Task: estimate the r2SCAN result for BaGa2SiS6 (space group P1).
Answer: √⟨u²⟩ per Cartesian component for Ba at 0 K 0.049 Å, √⟨u²⟩ per Cartesian component for Ga at 0 K 0.044 Å, √⟨u²⟩ per Cartesian component for Si at 0 K 0.048 Å and √⟨u²⟩ per Cartesian component for S at 0 K 0.054 Å

Q: What does r2SCAN give for ZnGeAsP (space group R3m)?
A: The √⟨u²⟩ per Cartesian component for Zn at 0 K is 0.048 Å, the √⟨u²⟩ per Cartesian component for Ge at 0 K is 0.042 Å, the √⟨u²⟩ per Cartesian component for As at 0 K is 0.041 Å and the √⟨u²⟩ per Cartesian component for P at 0 K is 0.049 Å.

Task: estimate the r2SCAN result for K2PbP4O12 (space group I-4).
Answer: √⟨u²⟩ per Cartesian component for K at 0 K 0.067 Å, √⟨u²⟩ per Cartesian component for Pb at 0 K 0.036 Å, √⟨u²⟩ per Cartesian component for P at 0 K 0.045 Å and √⟨u²⟩ per Cartesian component for O at 0 K 0.064 Å

Task: estimate the r²SCAN+rVV10 result for CuAu-ordered CuAlSe2.
Answer: √⟨u²⟩ per Cartesian component for Cu at 0 K 0.057 Å, √⟨u²⟩ per Cartesian component for Al at 0 K 0.054 Å and √⟨u²⟩ per Cartesian component for Se at 0 K 0.046 Å

Task: estimate the r²SCAN+rVV10 result for H2SeO4 (space group P212121).
Answer: √⟨u²⟩ per Cartesian component for H at 0 K 0.134 Å, √⟨u²⟩ per Cartesian component for Se at 0 K 0.043 Å and √⟨u²⟩ per Cartesian component for O at 0 K 0.070 Å

Q: What does r²SCAN+rVV10 give for MgCdSe2 (space group P3m1)?
A: The √⟨u²⟩ per Cartesian component for Mg at 0 K is 0.062 Å, the √⟨u²⟩ per Cartesian component for Cd at 0 K is 0.048 Å and the √⟨u²⟩ per Cartesian component for Se at 0 K is 0.047 Å.

Q: What does r²SCAN+rVV10 give for Se2S (space group C2)?
A: The √⟨u²⟩ per Cartesian component for Se at 0 K is 0.051 Å and the √⟨u²⟩ per Cartesian component for S at 0 K is 0.061 Å.

Task: estimate the r²SCAN+rVV10 result for wurtz-stannite AgCd2GaSe4.
Answer: √⟨u²⟩ per Cartesian component for Ag at 0 K 0.056 Å, √⟨u²⟩ per Cartesian component for Cd at 0 K 0.048 Å, √⟨u²⟩ per Cartesian component for Ga at 0 K 0.045 Å and √⟨u²⟩ per Cartesian component for Se at 0 K 0.046 Å

Task: estimate the r²SCAN+rVV10 result for Si5H8Cl4 (space group I-4).
Answer: √⟨u²⟩ per Cartesian component for Si at 0 K 0.063 Å, √⟨u²⟩ per Cartesian component for H at 0 K 0.157 Å and √⟨u²⟩ per Cartesian component for Cl at 0 K 0.070 Å

Task: estimate the r2SCAN result for Na2Ti6O13 (space group C2/m).
Answer: √⟨u²⟩ per Cartesian component for Na at 0 K 0.090 Å, √⟨u²⟩ per Cartesian component for Ti at 0 K 0.039 Å and √⟨u²⟩ per Cartesian component for O at 0 K 0.058 Å

Task: estimate the r²SCAN+rVV10 result for InSbSe (space group Cm).
Answer: √⟨u²⟩ per Cartesian component for In at 0 K 0.044 Å, √⟨u²⟩ per Cartesian component for Sb at 0 K 0.047 Å and √⟨u²⟩ per Cartesian component for Se at 0 K 0.046 Å

Q: What does r²SCAN+rVV10 give for Cu2ZnSnTe3Se (space group Cm)?
A: The √⟨u²⟩ per Cartesian component for Cu at 0 K is 0.052 Å, the √⟨u²⟩ per Cartesian component for Zn at 0 K is 0.050 Å, the √⟨u²⟩ per Cartesian component for Sn at 0 K is 0.040 Å, the √⟨u²⟩ per Cartesian component for Te at 0 K is 0.039 Å and the √⟨u²⟩ per Cartesian component for Se at 0 K is 0.043 Å.

Q: What does r2SCAN give for BaBi2Ga2O7 (space group C2)?
A: The √⟨u²⟩ per Cartesian component for Ba at 0 K is 0.041 Å, the √⟨u²⟩ per Cartesian component for Bi at 0 K is 0.035 Å, the √⟨u²⟩ per Cartesian component for Ga at 0 K is 0.041 Å and the √⟨u²⟩ per Cartesian component for O at 0 K is 0.065 Å.

Q: What does r²SCAN+rVV10 give for TlSbO2 (space group C2/c)?
A: The √⟨u²⟩ per Cartesian component for Tl at 0 K is 0.041 Å, the √⟨u²⟩ per Cartesian component for Sb at 0 K is 0.039 Å and the √⟨u²⟩ per Cartesian component for O at 0 K is 0.063 Å.

Task: estimate the r2SCAN result for ordered CdGeAs0.5P1.5 (space group C2).
Answer: √⟨u²⟩ per Cartesian component for Cd at 0 K 0.044 Å, √⟨u²⟩ per Cartesian component for Ge at 0 K 0.041 Å, √⟨u²⟩ per Cartesian component for As at 0 K 0.041 Å and √⟨u²⟩ per Cartesian component for P at 0 K 0.049 Å

Task: estimate the r2SCAN result for AgCu4F7 (space group Imm2).
Answer: √⟨u²⟩ per Cartesian component for Ag at 0 K 0.055 Å, √⟨u²⟩ per Cartesian component for Cu at 0 K 0.047 Å and √⟨u²⟩ per Cartesian component for F at 0 K 0.070 Å

Task: estimate the r2SCAN result for SrAg2GeSe2S2 (space group C2).
Answer: √⟨u²⟩ per Cartesian component for Ag at 0 K 0.055 Å, √⟨u²⟩ per Cartesian component for Sr at 0 K 0.053 Å, √⟨u²⟩ per Cartesian component for Ge at 0 K 0.042 Å, √⟨u²⟩ per Cartesian component for Se at 0 K 0.046 Å and √⟨u²⟩ per Cartesian component for S at 0 K 0.057 Å

Task: estimate the r2SCAN result for CaBiO3 (space group R3).
Answer: √⟨u²⟩ per Cartesian component for O at 0 K 0.060 Å

Task: estimate the r2SCAN result for FeSi4P4 (space group P1).
Answer: √⟨u²⟩ per Cartesian component for Fe at 0 K 0.035 Å, √⟨u²⟩ per Cartesian component for Si at 0 K 0.046 Å and √⟨u²⟩ per Cartesian component for P at 0 K 0.044 Å

Q: What does r2SCAN give for SrAlRuO6 (space group P312)?
A: The √⟨u²⟩ per Cartesian component for Sr at 0 K is 0.045 Å, the √⟨u²⟩ per Cartesian component for Al at 0 K is 0.048 Å, the √⟨u²⟩ per Cartesian component for Ru at 0 K is 0.034 Å and the √⟨u²⟩ per Cartesian component for O at 0 K is 0.059 Å.

Task: estimate the r2SCAN result for SrPtRuO6 (space group P312).
Answer: √⟨u²⟩ per Cartesian component for Sr at 0 K 0.043 Å, √⟨u²⟩ per Cartesian component for Pt at 0 K 0.028 Å, √⟨u²⟩ per Cartesian component for Ru at 0 K 0.033 Å and √⟨u²⟩ per Cartesian component for O at 0 K 0.058 Å

Task: estimate the r2SCAN result for LaNiIO6 (space group P312).
Answer: √⟨u²⟩ per Cartesian component for La at 0 K 0.035 Å, √⟨u²⟩ per Cartesian component for Ni at 0 K 0.040 Å, √⟨u²⟩ per Cartesian component for I at 0 K 0.029 Å and √⟨u²⟩ per Cartesian component for O at 0 K 0.057 Å

Q: What does r2SCAN give for CuPtWO6 (space group Pc)?
A: The √⟨u²⟩ per Cartesian component for Cu at 0 K is 0.039 Å, the √⟨u²⟩ per Cartesian component for Pt at 0 K is 0.025 Å, the √⟨u²⟩ per Cartesian component for W at 0 K is 0.026 Å and the √⟨u²⟩ per Cartesian component for O at 0 K is 0.053 Å.

Q: What does r²SCAN+U give for Mg2MnNbO6 (space group P1)?
A: The √⟨u²⟩ per Cartesian component for Mg at 0 K is 0.050 Å, the √⟨u²⟩ per Cartesian component for Mn at 0 K is 0.037 Å, the √⟨u²⟩ per Cartesian component for Nb at 0 K is 0.032 Å and the √⟨u²⟩ per Cartesian component for O at 0 K is 0.054 Å.

Q: What does r2SCAN give for HgGa4As4S (space group R3m)?
A: The √⟨u²⟩ per Cartesian component for Hg at 0 K is 0.045 Å, the √⟨u²⟩ per Cartesian component for Ga at 0 K is 0.043 Å, the √⟨u²⟩ per Cartesian component for As at 0 K is 0.041 Å and the √⟨u²⟩ per Cartesian component for S at 0 K is 0.052 Å.

Task: estimate the r2SCAN result for ferroelectric KDP (KH2PO4).
Answer: √⟨u²⟩ per Cartesian component for K at 0 K 0.063 Å, √⟨u²⟩ per Cartesian component for H at 0 K 0.122 Å, √⟨u²⟩ per Cartesian component for P at 0 K 0.048 Å and √⟨u²⟩ per Cartesian component for O at 0 K 0.066 Å

Q: What does r²SCAN+rVV10 give for MgCd4Te5 (space group R3m)?
A: The √⟨u²⟩ per Cartesian component for Mg at 0 K is 0.064 Å, the √⟨u²⟩ per Cartesian component for Cd at 0 K is 0.049 Å and the √⟨u²⟩ per Cartesian component for Te at 0 K is 0.044 Å.

Q: What does r2SCAN give for MgPtTaO6 (space group P4_2nm)?
A: The √⟨u²⟩ per Cartesian component for Mg at 0 K is 0.049 Å, the √⟨u²⟩ per Cartesian component for Pt at 0 K is 0.024 Å, the √⟨u²⟩ per Cartesian component for Ta at 0 K is 0.030 Å and the √⟨u²⟩ per Cartesian component for O at 0 K is 0.054 Å.

Task: estimate the r2SCAN result for ZnTaNbO6 (space group P2_12_12).
Answer: √⟨u²⟩ per Cartesian component for Zn at 0 K 0.042 Å, √⟨u²⟩ per Cartesian component for Ta at 0 K 0.027 Å, √⟨u²⟩ per Cartesian component for Nb at 0 K 0.032 Å and √⟨u²⟩ per Cartesian component for O at 0 K 0.054 Å

Q: What does r2SCAN give for Ag3AsO4 (space group R3c)?
A: The √⟨u²⟩ per Cartesian component for Ag at 0 K is 0.053 Å, the √⟨u²⟩ per Cartesian component for As at 0 K is 0.040 Å and the √⟨u²⟩ per Cartesian component for O at 0 K is 0.066 Å.

Q: What does r²SCAN+rVV10 give for ordered Mg0.5Zn0.5Te (space group Pmn2_1)?
A: The √⟨u²⟩ per Cartesian component for Zn at 0 K is 0.051 Å and the √⟨u²⟩ per Cartesian component for Te at 0 K is 0.042 Å.

Task: estimate the r²SCAN+U result for Mg2CrWO6 (space group P1).
Answer: √⟨u²⟩ per Cartesian component for Mg at 0 K 0.049 Å, √⟨u²⟩ per Cartesian component for Cr at 0 K 0.035 Å, √⟨u²⟩ per Cartesian component for W at 0 K 0.026 Å and √⟨u²⟩ per Cartesian component for O at 0 K 0.052 Å